According to r2SCAN+D3(BJ)-ATM, a neutral Zn vacancy (next to 1 Pt and 2 Zn) in Y2PtZn3 (space group Pmm2) (24-atom cell, from the pure elements) has a formation energy E_f of 1.65 eV.